Calculated properties

[PBE+D3(BJ)] hexagonal indium monosulfide (P63/mmc, hexagonal), freestanding sheet, 2-layer-thick film: ionization potential (IP) = 6.13 eV
[PBE0@PBE] hexagonal caesium lithium sulphate (P63, hexagonal): calculated width of the largest electronic gap close to EF = 7.928 eV, calculated HOMO-LUMO energy gap ΔEHL = 7.928 eV